DFT results

We ran ωB97X-D3(BJ) on gaseous GaF(OH)⁺ (singlet, cation of: fluoro(hydroxo)gallium) and found that its q_Hirshfeld(Ga) is 1.18 e, its q_Hirshfeld(F) is -0.16 e and its Hirshfeld charge on the OH ligand is -0.02 e. We ran ωB97X-D3(BJ) on gaseous GaMe2(SH)⁻ (doublet, anion of: dimethyl(sulfanyl)gallium) and found that its q_Hirshfeld(Ga) is 0.04 e, its q_Hirshfeld per Me ligand is -0.32 e, its SH group Hirshfeld charge is -0.39 e, its Hirshfeld spin population ρ_spin(Ga) is 0.70, its Hirshfeld spin population per CH3 ligand is 0.1 and its Hirshfeld spin population on the sulfanyl ligand is 0.09.